DFT results

Q: What does r²SCAN+rVV10 give for (ClF2)(AsF6) [C2/c]?
A: The quadrupole coupling size (Cl) is 150 MHz and the highest NQR line (Cl) is 75.9 MHz.

Q: What does r²SCAN give for Y2Ir4GaSi3 [P-4m2] (remark: metallic, and in good metals electrons carry most of the heat)?
A: The bulk over shear modulus is 3.22, the longitudinal sound speed is 4.94 km/s, the transverse sound speed is 2.31 km/s, the mean sound speed is 2.60 km/s, the Debye temperature is 303 K and the minimum lattice thermal conductivity is 0.81 W/(m K).